First-principles data

Crystal; Space group; Theory; Calculated bandgap [eV]
Ag2O3; Fdd2; HSE06; 1.91